{"formula": "Ti_Co substitution at the Σ11 (113)[11̄0] STGB in CaF2-type CoSi₂", "case": "1.07 solute atoms per nm²", "xc": "PBEsol", "remark": "not checked against measurements", "segregation energy from the same sort of site in bulk CoSi2 (negative if bound) (most stable site) [eV]": -1.20}